Computed values

When a sheet of MoSe2 (+2.25% biaxial strain in its plane) is calculated with WC, the electron effective mass is 0.44 m_e. When ordered Ge0.3Si0.7 [Imm2, No. 44] (under 6 GPa pressure) is calculated with DFT (PBEsol), the lattice constant a is 3.811 Å, the lattice constant b is 3.814 Å, the lattice constant c is 26.89 Å, the density is 3.521 g/cm³, the mean distance to the nearest neighbour is 2.322 Å and the shortest distance from Si to its first shell of neighbours is 2.311 Å.